First-principles data

According to DFT (PBE), VAlCs₄P₄ (I222, orthorhombic) has a formation energy of -0.65 eV/atom.

According to rev-vdW-DF2, Ga4Se3S (P3m1) (+3.6% shear strain between [11-20] and [0001]) has an electron effective mass of 0.13 m_e.

According to PBE+D3(BJ), YAgF₂I₂ (R3m, rhombohedral) has a lowest optical phonon at the zone centre (negative if imaginary) of 14.06 cm⁻¹.

At the PBEsol+D3(BJ) level, Cd₃SeTe₂ (P3m1, trigonal) shows a computed band gap of 0.31 eV.

According to DFT-LDA, MoW₂S₄Se₂ (Cm, monoclinic) (remark: doubtful: it includes the strain energy of another functional's geometry) has a formation energy of -0.90 eV/atom.

At the PBE0 level, NbTa₂PO₁₀ (Amm2, orthorhombic) (in the Ta₂NbVO₁₀ lattice) shows a computed smallest direct gap of 5.284 eV.

At the HSE06@PBE level, ordered Cd₀.₅Zn₀.₅S (P-4m2, tetragonal) ((110) biaxial strain, ε = -0.5%) shows a computed band gap of 2.34 eV.

At the DFT (PBE) level, InGa3Al2N6 (Cm) shows an electron effective mass of 0.18 m_e.

At the DFT-LDA level, NiNaKF₄ (Fmm2, orthorhombic) (under 7.5 GPa) shows a largest spin moment on one atom of 1.488 μB.

At the r2SCAN meta-GGA level, Ga₄ZnCdO₈ (F-43m, cubic) (+3% uniaxial deformation along [001]) shows a volume of 11.1 Å³/atom.

According to DFT (PBE), cubic perovskite ZrPbO₃ has an energy relative to the Amm2 structure of 42.38 meV/atom.

At the LAK level, Tl₂SbBi (P4/mmm, tetragonal) shows a computed band gap of 0.00 eV.

At the DFT-LDA level, GeSi₂ (Imm2, orthorhombic) (+1.6% biaxial (001) strain at constant perpendicular cell length) (remark: without LO-TO splitting) shows a highest zone-center phonon of 472 cm-1.

According to PET-OMat-S (machine-learned potential), AlMnLa₂O₆ (P4/mmm, tetragonal) has a bulk modulus of 164 GPa.

At the DFT (PBEsol) level, Ru2Pb3 (P-4c2) shows a formation energy of 0.29 eV/atom.

According to PBE+D3(BJ), ZnCdMg₂O₄ (P3m1, trigonal) (ordered P3m1 structure with 30% unlike-atom pairs) (remark: doubtful: it includes the strain energy of another functional's geometry) has an energy relative to the P3m1 order with 40% unlike pairs of 4.259 meV/atom.